Simulation summary

* Mn2Ga2Se5 [P-3m1]: r2SCAN+rVV10 exfoliation energy 16.3 meV/Å²